First-principles data

Ni5Al3 in Cmmm, No. 65 / r2SCAN / largest Ni–ligand distance in the first coordination shell 2.949 Å
NiAuIn in Imma, No. 74, +1% uniaxial strain along [010] / r2SCAN / largest Ni–ligand distance in the first coordination shell 2.762 Å / strain averaged over the two transverse directions -0.342 %